Computed values

1. rutile-type TiO2 with 1 Nd on the Ti sublattice and 1 F on the O sublattice per 8-formula-unit cell, space group P1, lowest-energy configuration sampled, fully relaxed at zero pressure, a ≤ b in the parent rutile frame: DFT-PBEsol (remark: the same calculation in r2SCAN+rVV10 missed its lab check; the rutile cell is partly reconstructed; the cell is polar, so this may be a frozen ferroelectric's response; undoped rutile TiO2 comes out much too soft) soft-mode frequency along a 213 cm-1, soft-mode frequency along b 213 cm-1, soft-mode frequency along c 213 cm-1, soft-mode share of the ionic permittivity along a 0.35, soft-mode share of the ionic permittivity along b 0.29, soft-mode share of the ionic permittivity along c 0.08
2. zinc-blende Ge0.5Si0.5 (F-43m, no. 216), Ce incorporated on the Ge sublattice: DFT-HSE06 (remark: a further charge may be stable; not checked against measurements) highest stable charge 1 e, lowest stable charge -1 e
3. gas-phase dissociation Si(NH2)(NMe2)2⁻ → Si(NMe2)2 + NH2⁻: ωB97M-V//ωB97X-D3(BJ) (remark: not checked against measurements) dissociation energy at 0 K 2.79 eV
4. Ru(0001) (clean surface), surface Ru atom (bonded to 9 Ru, and to C and O of the adsorbate; 0.1 Å above the adsorbate-free surface's top heavy atom) beside intact adsorbed MeCHO, adsorbate coverage of 0.99 per nm²: r2SCAN+rVV10 (remark: at best metastable, as a reacted form is lower) shortest bond length Ru-Ru 2.63 Å, longest bond length Ru-Ru 2.77 Å, bond length Ru-C (to the adsorbate) 2.18 Å, bond length Ru-O (to the adsorbate) 2.24 Å
5. Ni + Os system (two neutral atoms in free space), lowest potential curve found, separated-atom asymptote set to zero: scalar-relativistic Hartree-Fock (remark: not checked against measurements; lacks spin-orbit coupling, which matters here) interaction energy (1.6 Å apart) 11.80 eV, interaction energy (1.8 Å apart) 5.213 eV, interaction energy (2 Å apart) 2.226 eV
6. electron-impact ion-pair formation from gas-phase SiHFBrI giving SiHBrI⁺ and F⁻: CCSD(T)//ωB97X-D3(BJ) (remark: not checked against measurements) thermochemical threshold energy at 0 K 10.56 eV
7. cyclo[CH(SiH3)CHCHCHCH] adsorbed on Si-terminated MnP-type RhSi(011) (axes b < a < c): optB88-vdW//rev-vdW-DF2 (remark: the same calculation in rev-vdW-DF2 missed its lab check; a pose with a barely broken bond is lower; some starts fell apart, so it may be short-lived) adsorption energy (negative if bound) -1.66 eV, formation energy (against SiH4(g), CH4(g) and H2(g)) 4.31 eV
8. HfN (hafnium nitride) (Fm-3m, no. 225), (100) surface plane, slab thickness 15.8 Å, 1×1 surface unit cell, geometry optimized, interplanar distance at the cut 2.26 Å, mixed Hf/N termination on both faces, N at depth 2.31 Å from the uppermost atom: DFT-r2SCAN outward displacement from the bulk site 0.01 Å, lateral displacement from the bulk site 0.00 Å, Bader charge -1.97 e, shortest N-Hf distance 2.128 Å